{"formula": "ordered In0.25Ga0.75P0.5As0.5", "sg": "Pmm2", "case": "Sn dopant on an In site (next to 2 As and 2 P), 1 of 4 replaced", "xc": "HSE", "remark": "doubtful: it includes the strain energy of another functional's geometry", "ΔE_sub [eV]": 1.67}
{"formula": "BaZnP2O7", "sg": "P-1", "case": "Sb substituting for Zn, 1 in 4", "xc": "r²SCAN", "ΔE_sub [eV]": 3.54}
{"formula": "dimagnesium silicate (Mg2SiO4)", "sg": "Cmc2_1", "case": "Sc dopant on a Mg site (4-fold site), 1 of 12 replaced", "xc": "HSE", "remark": "doubtful: it includes the strain energy of another functional's geometry", "ΔE_sub [eV]": 0.67}
{"formula": "AlWO4", "sg": "C2/m", "case": "Bi dopant on a W site, 1 of 8 replaced", "xc": "HSE", "remark": "doubtful: it includes the strain energy of another functional's geometry", "ΔE_sub [eV]": 5.97}
{"formula": "anti-NiAs-type niobium mononitride", "case": "Pd dopant on a Nb site, 1 of 18 replaced", "xc": "r²SCAN", "ΔE_sub [eV]": 4.06}
{"formula": "Mg3Cd3Zn2Se8", "sg": "P-4", "case": "Hg substituting for Cd (site 2 of 2), 1 in 6", "xc": "HSE", "ΔE_sub [eV]": 0.92}
{"formula": "AlNiHf4", "sg": "I422", "case": "Ge dopant on an Al site, 1 of 4 replaced", "xc": "SG4", "ΔE_sub [eV]": -1.49}
{"formula": "MoZrSe3Te", "sg": "P3m1", "case": "As dopant on a Se site (site 2 of 3), 1 of 12 replaced", "xc": "PET-OMAD-S (machine-learned potential)", "remark": "doubtful: it includes the strain energy of another functional's geometry", "ΔE_sub [eV]": 1.19}
{"formula": "CaZrSi2O7", "sg": "C2", "case": "Bi substituting for Si, 1 in 6", "xc": "r²SCAN", "ΔE_sub [eV]": 7.94}
{"formula": "Ba2LaRuO6", "sg": "R-3", "case": "F substituting for O, 1 in 18", "xc": "r2SCAN+D3(BJ)", "remark": "not the ground state; doubtful: it includes the strain energy of another functional's geometry", "ΔE_sub [eV]": -1.25}
{"formula": "SnPd2Ca", "sg": "P6_3/mmc", "case": "Zn dopant on a Sn site, 1 of 8 replaced", "xc": "rev-vdW-DF2", "remark": "doubtful: it includes the strain energy of another functional's geometry", "ΔE_sub [eV]": 0.21}
{"formula": "Hg2GeSe4", "sg": "I-4", "case": "Li substituting for Hg (site 2 of 2), 1 in 10", "xc": "N12", "remark": "doubtful: it includes the strain energy of another functional's geometry", "ΔE_sub [eV]": -0.53}
{"formula": "NiLaSrO4", "sg": "Cmcm", "case": "Ti dopant on a La site, 1 of 4 replaced", "xc": "r²SCAN", "remark": "doubtful", "ΔE_sub [eV]": 0.34}
{"formula": "Ag4CdGe2S7", "sg": "Cc", "case": "Pd substituting for Ag (site 4 of 4), 1 in 8", "xc": "GGA-PBEsol", "remark": "doubtful", "ΔE_sub [eV]": 0.62}
{"formula": "Cu3AsS4", "sg": "P-43m", "case": "vanadium dopant on a Cu site, 1 of 12 replaced", "xc": "optPBE-vdW", "remark": "doubtful: it includes the strain energy of another functional's geometry", "ΔE_sub [eV]": -1.83}
{"formula": "ordered In0.25Ga0.75As", "sg": "P3m1", "case": "Pb dopant on an In site, 1 of 4 replaced", "xc": "GGA-PBEsol", "ΔE_sub [eV]": 1.21}
{"formula": "Pt2RbS3", "sg": "R-3m", "case": "Ag dopant on a Pt site (6-fold site), 1 of 8 replaced", "xc": "MS1", "remark": "doubtful: it includes the strain energy of another functional's geometry", "ΔE_sub [eV]": 2.34}
{"formula": "L12 Ru3Nb", "case": "Pb dopant on a Ru site, 1 of 24 replaced", "xc": "r2SCAN+SOC", "remark": "doubtful: it includes the strain energy of another functional's geometry", "ΔE_sub [eV]": 0.76}
{"formula": "CuAg2SiS4", "sg": "I-4", "case": "Co dopant on a Cu site, 1 of 4 replaced", "xc": "MACE-MPA-0 (machine-learned potential)", "ΔE_sub [eV]": 0.01}
{"formula": "VNbSb4", "sg": "Cm", "case": "Hf dopant on a Nb site, 1 of 6 replaced", "xc": "r2SCAN+SOC", "remark": "doubtful: it includes the strain energy of another functional's geometry", "ΔE_sub [eV]": -0.27}
{"formula": "GeSiC", "sg": "Cm", "case": "P dopant on a C site (site 1 of 2), 1 of 12 replaced", "xc": "SevenNet-0 (machine-learned potential)", "remark": "doubtful: it relaxed to a cell whose proportions differ from the given one's by over 8%", "ΔE_sub [eV]": -0.71}
{"formula": "ZrMg2O4", "sg": "I4_1/amd", "case": "Na dopant on a Mg site, 1 of 8 replaced", "xc": "PET-OMat-S (machine-learned potential)", "ΔE_sub [eV]": 4.19}
{"formula": "MoNb2Ta2P5", "sg": "P-6m2", "case": "Hf dopant on a Ta site, 1 of 6 replaced", "xc": "r2SCAN-L", "remark": "doubtful: it includes the strain energy of another functional's geometry", "ΔE_sub [eV]": -0.54}
{"formula": "Ti2LaBaO6", "sg": "P4/mmm", "case": "Sr dopant on a Ba site, 1 of 4 replaced", "xc": "MACE-MPA-0 (machine-learned potential)", "ΔE_sub [eV]": -0.16}
{"formula": "Sn3Cd2MgO6", "sg": "P1", "case": "In dopant on a Cd site (site 1 of 2), 1 of 4 replaced", "xc": "HSE06+D3(BJ)", "remark": "doubtful: it includes the strain energy of another functional's geometry", "ΔE_sub [eV]": 0.93}
{"formula": "Al3PdHf2", "sg": "P6_3/mmc", "case": "Sn dopant on an Al site, 1 of 18 replaced", "xc": "r²SCAN", "ΔE_sub [eV]": 0.78}
{"formula": "TiMg", "sg": "P4/nmm", "case": "Sn dopant on a Mg site, 1 of 18 replaced", "xc": "r2SCAN+rVV10", "remark": "doubtful: it includes the strain energy of another functional's geometry", "ΔE_sub [eV]": -0.67}
{"formula": "SrPtCuGa2", "sg": "Cmme", "case": "Al substituting for Ga (5-fold site), 1 in 12", "xc": "BEEF-vdW", "remark": "doubtful: it includes the strain energy of another functional's geometry", "ΔE_sub [eV]": 0.08}
{"formula": "AlCoMn2", "sg": "F-43m", "case": "Pt dopant on an Al site, 1 of 8 replaced", "xc": "mBEEF", "remark": "doubtful: it includes the strain energy of another functional's geometry", "ΔE_sub [eV]": 0.45}
{"formula": "ordered Rb1.5K0.5AgSb", "sg": "Pm", "case": "Ba dopant on a K site, 1 of 4 replaced", "xc": "optB88-vdW", "remark": "doubtful: it includes the strain energy of another functional's geometry", "ΔE_sub [eV]": 0.04}
{"formula": "Th5Pb3", "sg": "P63/mcm", "case": "Zr substituting for Th (8-fold site), 1 in 20", "xc": "r2SCAN+SOC", "remark": "doubtful: it includes the strain energy of another functional's geometry", "ΔE_sub [eV]": 0.19}
{"formula": "Ru2B3", "sg": "P6_3/mmc", "case": "Ni dopant on a Ru site, 1 of 16 replaced", "xc": "r²SCAN", "ΔE_sub [eV]": 1.54}